## monoclinic ZrSeTe (C2/m)
HSE06+D3(BJ) results
remark: doubtful
calculated minimum vertical band gap: 0.508 eV